Simulation summary

r2SCAN+rVV10 run on freestanding Hf0.5Zr0.5O2 membrane with (101) faces and 6 cation layers, derived from the tetragonal P42/nmc polymorph, indexed on a 3.6 × 3.6 × 5.2 Å cell, Hf and Zr in alternate planes, with 2 H2O taken up on each face, doped with 2 Y for Hf and 1 O vacancy per 45 Å² cell, dopants in the outermost cation layer at the face with the higher vacuum level before doping (remark: not checked against measurements; sensitive to the arrangement of H) finished: change on doping in the vacuum-level step (face with the higher vacuum level before doping minus face with the lower vacuum level before doping) = -1.63 eV